Calculated properties

Ba2UCoS6 (Fm-3m)
functional: HSE
maximum site-projected spin moment: 1.066 μB